[r²SCAN+rVV10] wurtzite-type AlN substituted with beryllium on 6.25% of the cation sites and compensating nitrogen vacancies on 2.08% of the nitrogen sites, fully relaxed, single Al45Be3N47 SQS: mean Bader charge of Al = 2.50 e, mean Bader charge of Be = 1.73 e, mean Bader charge of N = -2.50 e
[scalar-relativistic ωB97M-V] an isolated pair of neutral Tc and Os atoms, lowest electronic state found, head-on collision, by centre-of-mass energy (remark: not checked against measurements): distance of closest approach (at 300 eV) = 0.948 Å, distance of closest approach (at 1000 eV) = 0.722 Å, distance of closest approach (at 3000 eV) = 0.530 Å
[transition-state theory on rev-vdW-DF2//r²SCAN+rVV10] bare tungsten(110), MoCl5 adsorbed on a full inhibitor layer of trimethoxy(phenyl)silane (bound by SiPh(OMe)3 → SiC9H13O3* + ½ H2; 1.3 per nm²), less one molecule per cell,, in-plane cell area 1.48 nm², pressure of the gas 10 Pa (remark: not checked against measurements; with estimated vibrations): log10 of the equilibrium fractional coverage by the intact molecule, ignoring reactions (400 °C) = 0.0
[r²SCAN] cubic diamond (C), Li on a lattice site, ground-state configuration in each charge state (remark: the spin is unsure): relaxation volume (charge +1, Fermi level at the valence band top) = 5.7 Å³, relaxation volume (charge +1, Fermi level at the conduction band bottom) = 6.5 Å³, slope of the formation energy with tensile biaxial strain in the (001) plane (charge +1, Fermi level at the valence band top) = -284 meV/%, slope of the formation energy with tensile strain under uniaxial stress along [110] (charge +1, Fermi level at the valence band top, minimum over orientations) = -200 meV/%, slope of the formation energy with tensile strain under uniaxial stress along [110] (charge +1, Fermi level at the valence band top, maximum over orientations) = -80 meV/%
[transition-state theory on rev-vdW-DF2//r²SCAN+rVV10] amorphous SiO2 with a methylated surface, used as a model of SiOCH, having 2.8 Si-CH3 and 1.4 OH per square nanometer, reaction HCOOH → O2CH* + H* (by O-H scission, opening one of the surface's Si-O bonds), in-plane cell area 1.45 nm², pressure of the gas 10 Pa (remark: this method missed its lab check on sticking probabilities; one patch of a glass that a learned potential made; the slab may have a lower form; with estimated vibrations): log10 of the rate constant of the reaction from the adsorbed state in s⁻¹ (250 °C) = -3.9
[scalar-relativistic ωB97M-V] free pair of neutral manganese atoms, lowest electronic state found, head-on collision, vs. center-of-mass energy (remark: not checked against measurements): distance of closest approach (at 3 eV) = 1.864 Å, distance of closest approach (at 10 eV) = 1.322 Å, distance of closest approach (at 30 eV) = 1.109 Å, distance of closest approach (at 100 eV) = 0.889 Å, distance of closest approach (at 300 eV) = 0.692 Å, distance of closest approach (at 1000 eV) = 0.510 Å
[RPBE//rev-vdW-DF2] loss of one Cl atom from adsorbed MoO2Cl to the Mo(321) surface, leaving MoO2* and Cl*: activation barrier from the adsorbed reactant = 0.20 eV
[HISS] oxygen interstitial (O_i) in amorphous InGaZnO4, at a site where it rests at charge 0 as a peroxide ion, with O bonded to In at 2.12 Å, In at 2.16 Å, and O bonded to In at 2.11 Å (remark: a learned potential made the glass; not checked against measurements, and a related check on crystals missed; one site in one model): transition level below conduction band (0/-2) = 1.54 eV, transition level above valence band (0/-2) = 1.91 eV
[ωB97M(2)//PBE0-D3(BJ)] the gas-phase reaction [ZnPh2]2 → 2 ZnPh2 (remark: not checked against measurements; the dimer is a loose pair): dissociation enthalpy at 298 K = 60.2 kJ/mol
[HSE06 on r²SCAN geometries] amorphous phase of In-Ga-Zn-O with 1:2:1 cation stoichiometry, Zn atom (neighbours O at 1.89, 1.90, 1.93 and 2.10 Å; nearest metal Ga at 3.06 Å; 4.76 Å from the defect) at an O vacancy (charge +1; the missing O was bonded to 1 In, 1 Ga and 1 Zn; nearest metals In at 1.9 Å, Zn at 2.0 Å, Ga at 2.6 Å, Ga at 3.7 Å and Ga at 3.9 Å) (remark: a learned potential made the glass; this form is never the stable one in HSE06): net s spin on the atom (in its PAW sphere) = 0.001 electrons, net p spin on the atom (in its PAW sphere) = 0.001 electrons, net d spin on the atom (in its PAW sphere) = 0.002 electrons
[r²SCAN on r²SCAN+rVV10 geometries] M-phase (P21/c) HfO2 (-101) film with 16 layers of metal ions and vacuum on both sides, uncovered surfaces (remark: not checked against measurements): surface energy (mean of both faces) = 1.6 J/m², energy relative to the bulk monoclinic (P21/c) phase = 218.3 meV per cation, magnitude of the difference between its faces' vacuum levels = 0.00 eV
[r²SCAN] diamond cubic Si (space group Fd-3m), interstitial Ti, in the lowest form on its migration path (remark: this method missed its lab check): relaxation volume (charge +1, Fermi level at the valence band top) = 8.7 Å³, relaxation volume (charge +1, Fermi level at the conduction band bottom) = 5.9 Å³